With r2SCAN+rVV10, we obtain for zinc-blende AlSb(110) on a cubic GaSb(110) substrate an ideal work of separation of 1.45 J m-2, a shortest interatomic distance across the interface of 2.65 Å and an interfacial dipole shift of -0.0404 eV. With HSE06 + SOC, we obtain for In0.625Al0.0625Ga0.3125As0.8125P0.1875/InP on InP(110) a conduction-band edge of InP above that of In0.625Al0.0625Ga0.3125As0.8125P0.1875 of 0.232 eV, a valence-band edge of In0.625Al0.0625Ga0.3125As0.8125P0.1875 above that of InP of 0.346 eV, a calculated bandgap of In0.625Al0.0625Ga0.3125As0.8125P0.1875 of 0.807 eV and a calculated bandgap of InP of 1.38 eV. With r2SCAN+rVV10 with HSE06 band edges, we obtain for Fm-3m CaF2(110) on I-42d AgGaS2(110) a valence-band edge of CaF2 above that of AgGaS2 of -4.19 eV and a conduction-band edge of CaF2 above that of AgGaS2 of 3.04 eV. With r2SCAN+rVV10 with HSE06 band edges, we obtain for monolayer WSSe (Se side down) on Ti(10-11) (remark: this method failed a lab check: a barrier's change between two contacts, against spectra) a Schottky barrier to the conduction band of 0.849 eV and a Schottky barrier to the valence band of 1.08 eV. Calculations on the a-HfO2/TiZr interface with r2SCAN with HSE06 band edges (remark: a learned potential made the glass; doubtful) yield a Schottky barrier to the valence band of 4.30 eV. Calculations on hexagonal Ti2InN(0001) on a trigonal La2O3(0001) substrate with r2SCAN+rVV10 (remark: this method failed a lab check: work of separation) yield an ideal work of separation of 2.24 J m-2. With r2SCAN with HSE06 band edges, we obtain for Ni2Si on InGaAs2(110) (remark: this method failed a lab check: a barrier's change between two contacts on one III–V crystal; this method failed a lab check: a barrier's change between two nitrides or other such compounds on Si or Ge) a Schottky barrier to the conduction band of -0.187 eV and a Schottky barrier to the valence band of 0.706 eV. Calculations on Au(001) bonded to B-type pentoxide-type Nb2O5(100) with r2SCAN+rVV10 with HSE06 band edges yield a Schottky barrier to the conduction band of 0.364 eV. With r2SCAN+rVV10, we obtain for L12 HfIr3(100) on an antiperovskite Ti3AlN(100) substrate an ideal work of separation of 7.27 J m-2, a shortest interatomic distance across the interface of 2.56 Å and a Φ(HfIr3) − Φ(Ti3AlN) of 1.05 eV. With r2SCAN+rVV10, we obtain for orthorhombic YCuS2(001) on a cubic GaAs(111)A substrate, coincidence cell 3 an ideal work of separation of 0.576 J m-2, a shortest interatomic distance across the interface of 2.33 Å and an interfacial dipole shift of -0.259 eV. Calculations on a tetragonal Cu2CdGeSe4(001)/tetragonal BaSrTi2O6(110) [perovskite (100)] junction with r2SCAN+rVV10 with HSE06 band edges yield a valence-band edge of Cu2CdGeSe4 above that of BaSrTi2O6 of 1.89 eV and a conduction-band edge of Cu2CdGeSe4 above that of BaSrTi2O6 of -0.587 eV. Calculations on Ca3GaAs3 (space group Pnma) with DFT (r2SCAN) yield a modulus of rigidity (G) of 32 GPa and a Young's modulus E of 80 GPa.